Within r²SCAN, the (001) facet of Ni1 Pt1 Y3 in P2₁/m (no spin) is found to have an electron work function of 2.92 eV.
The (110) facet of Pt2 Th1 Zn4 in P4₂/mnm was studied in r²SCAN, where its electron work function equals 3.90 eV.